First-principles data

| compound | symmetry | case | functional | remark | result |
|---|---|---|---|---|---|
| La4RuAu | C2/c | (110) surface, 13.9 Å film | vdW-DF2 | doubtful: it includes the strain energy of another functional's geometry | surface energy σ 0.7 J/m2 |
| Zr2N2O | C2/m | - | hybrid DFT (HSE06) | - | minimum interatomic distance 2.063 Å |
| CsPo | P6₃/mmc | - | DFT (PBEsol) | - | VRH shear modulus G 7.51 GPa; polycrystalline Young's modulus (Hill) 19.41 GPa; elastic constant C11 22.78 GPa; elastic constant C12 14.12 GPa; elastic constant C13 2.56 GPa; elastic constant C33 60.31 GPa |
| ZrP₂O₆F₂ | P-3m1 | isolated sheet, 2L | HSE06+D3 | - | computed band gap E_g 6.1 eV |
| Ni₃Mg₂As | R-3m | substitutional Zn impurity at the Ni site, on 1 of 12 sublattice sites | DFT-LDA | doubtful: it includes the strain energy of another functional's geometry | substitution energy 0.5 eV |
| ordered Sr₄As₀.₅P₂.₅ | I-4 | neutral Sr monovacancy (site 2 of 2), 28-atom supercell | DFT (r2SCAN) | - | mean radial shift ⟨Δr⟩ of the defect's first neighbours (negative if inward) -0.042 Å; largest displacement of a host atom 0.594 Å |
| Zr₂Hf₃S₅Se₅ | Cm | isolated sheet, 1L | r2SCAN+D3(BJ) | - | ionization energy 6.1 eV |
| Mo₂TaSi₂C₅ | P3m1 | neutral C monovacancy (site 4 of 5), 40-atom supercell, referenced to the pure elements | PET-OMat-S (machine-learned potential) | - | E_form 1.3 eV |